First-principles data

MgAg2SiS4 [Fmm2]; r²SCAN; optical absorption threshold at 10 per micron: 3.541 eV; spectral reflectance at 589 nm: 19.16 %; optical constant n at 589 nm: 2.557; imaginary refractive index (589 nm): 0.025; optical constant n at 193 nm: 2.366; imaginary refractive index (193 nm): 1.384